First-principles data

Zr2AuZn [P4/mmm] / PBEsol / mean density of states in a window of roughly ±0.2 eV centred on E_F 0.973 states/eV per atom / mean magnitude of the group velocity on the Fermi surface 3.558 10⁵ m/s / Hill shear modulus 33.05 GPa / VRH Young's modulus 91.06 GPa / C11 133.8 GPa / C12 108.7 GPa
HfNiP [P6̄m2] / LDA (VWN) / mean density of states in a window of roughly ±0.2 eV centred on E_F 0.549 states/eV per atom / mean magnitude of the group velocity on the Fermi surface 4.282 10⁵ m/s